First-principles data

compound  space group  case  theory  result
CdGeBr4  C2/m  sheet, 1 layer  r²SCAN+rVV10  mean NN distance 2.796 angstrom; separation of the outermost nuclei along the surface normal 3.210 angstrom; lattice constant a 3.986 angstrom; b lattice parameter 6.926 angstrom
(110) monoclinic Sn2Mg surface  C2/m, No. 12  film 9.2 angstroms in thickness  GGA-PBEsol  mean NN distance 3.037 angstrom; extent of the slab's atomic coordinates along the surface normal 7.870 angstrom; minimum interatomic distance 2.945 angstrom
LaZr2Sn  Cmcm  (001) surface, 8.8 Å film  GGA-PBEsol  mean NN distance 3.039 angstrom; extent of the slab's atomic coordinates along the surface normal 6.770 angstrom; minimum interatomic distance 2.954 angstrom
CaCo2Sn2  I4/mmm  (100) surface, 6.3 Å film  r²SCAN  mean NN distance 2.610 angstrom; extent of the slab's atomic coordinates along the surface normal 5.091 angstrom; minimum interatomic distance 2.417 angstrom
Au5Al  P-62m  (10-10) surface, 4.3 Å film  GGA-PBEsol  mean NN distance 2.744 angstrom; extent of the slab's atomic coordinates along the surface normal 2.783 angstrom; minimum interatomic distance 2.719 angstrom
YbPdZn  Pnma  (001) surface, 7.8 Å film  r²SCAN  mean NN distance 2.657 angstrom; extent of the slab's atomic coordinates along the surface normal 6.722 angstrom; minimum interatomic distance 2.542 angstrom
(001) orthorhombic AgAu surface  Pmma, No. 51  film 15.0 angstroms in thickness  r²SCAN  mean NN distance 2.848 angstrom; extent of the slab's atomic coordinates along the surface normal 13.30 angstrom; minimum interatomic distance 2.834 angstrom
(101) tetragonal Al4Ir5W surface  P4/mmm, No. 123  film 11.4 angstroms in thickness  r²SCAN  mean NN distance 2.523 angstrom; extent of the slab's atomic coordinates along the surface normal 11.11 angstrom; minimum interatomic distance 2.438 angstrom
Hf2ZrNbN3  R3m  (11-20) surface, 6.3 Å film  r²SCAN  mean NN distance 2.100 angstrom; extent of the slab's atomic coordinates along the surface normal 5.025 angstrom; minimum interatomic distance 2.029 angstrom
(10-10) hexagonal In2ZnMg6 surface  P-62m, No. 189  film 7.0 angstroms in thickness  r²SCAN  mean NN distance 2.898 angstrom; extent of the slab's atomic coordinates along the surface normal 5.066 angstrom; minimum interatomic distance 2.794 angstrom
monoclinic TeSe2  C2, No. 5  nanosheet, 1 layer thick  HSE06+D3  mean NN distance 2.421 angstrom; separation of the outermost nuclei along the surface normal 1.778 angstrom; lattice constant a 4.254 angstrom; b lattice parameter 5.117 angstrom
RhPd4Ni4  I4/mmm  (110) surface, 16.8 Å film  GGA-PBEsol  mean NN distance 2.547 angstrom; extent of the slab's atomic coordinates along the surface normal 14.89 angstrom; minimum interatomic distance 2.455 angstrom
Ni2Fe  -  slab cut parallel to the (001) plane, around 9 angstroms thick, outermost iron swapped out for platinum  GGA-PBEsol  mean NN distance 2.420 angstrom; separation of the outermost nuclei along the surface normal 7.235 angstrom; shortest interatomic distance between a substituted site and the remainder of the film 2.500 angstrom
(11-20) rhombohedral Zn3Hg2Te5 surface  R3m, No. 160  film 8.8 angstroms in thickness  HSE06  mean NN distance 2.654 angstrom; extent of the slab's atomic coordinates along the surface normal 7.525 angstrom; minimum interatomic distance 2.601 angstrom
(11-20) trigonal Mg2SeTe surface  P3m1, No. 156  film 11.0 angstroms in thickness  HSE06  mean NN distance 2.591 angstrom; extent of the slab's atomic coordinates along the surface normal 9.505 angstrom; minimum interatomic distance 2.483 angstrom
(100) tetragonal MnLaSi surface  P4/nmm, No. 129  film 6.0 angstroms in thickness  GGA-PBEsol  mean NN distance 2.506 angstrom; extent of the slab's atomic coordinates along the surface normal 4.474 angstrom; minimum interatomic distance 2.324 angstrom
(100) orthorhombic Pb3S2Se surface  Immm, No. 71  film 10.5 angstroms in thickness  r²SCAN  mean NN distance 2.872 angstrom; extent of the slab's atomic coordinates along the surface normal 8.565 angstrom; minimum interatomic distance 2.803 angstrom
(100) orthorhombic ZrHfAs2S2 surface  Imm2, No. 44  film 3.6 angstroms in thickness  r²SCAN  mean NN distance 2.410 angstrom; extent of the slab's atomic coordinates along the surface normal 2.816 angstrom; minimum interatomic distance 2.392 angstrom
(010) monoclinic Al2Ga2NP3 surface  Cm, No. 8  film 7.3 angstroms in thickness  HSE06  mean NN distance 2.099 angstrom; extent of the slab's atomic coordinates along the surface normal 6.330 angstrom; minimum interatomic distance 1.804 angstrom
(11-20) trigonal Zn2Ba2O2SeTe surface  P3m1, No. 156  film 4.2 angstroms in thickness  HSE06  mean NN distance 2.134 angstrom; extent of the slab's atomic coordinates along the surface normal 2.823 angstrom; minimum interatomic distance 1.834 angstrom
(010) orthorhombic Zn2MgS2Se surface  Imm2, No. 44  film 11.8 angstroms in thickness  HSE06  mean NN distance 2.363 angstrom; extent of the slab's atomic coordinates along the surface normal 10.41 angstrom; minimum interatomic distance 2.282 angstrom
Sc2Ag2Al  Cmmm  (110) surface, 12.6 Å film  r²SCAN  mean NN distance 2.784 angstrom; extent of the slab's atomic coordinates along the surface normal 11.12 angstrom; minimum interatomic distance 2.668 angstrom
(100) orthorhombic K3F2Br surface  Immm, No. 71  film 6.4 angstroms in thickness  HSE06  mean NN distance 2.662 angstrom; extent of the slab's atomic coordinates along the surface normal 4.675 angstrom; minimum interatomic distance 2.490 angstrom
BaSrZn2SiSn  P3m1  (11-20) surface, 6.7 Å film  r²SCAN  mean NN distance 2.746 angstrom; extent of the slab's atomic coordinates along the surface normal 5.108 angstrom; minimum interatomic distance 2.368 angstrom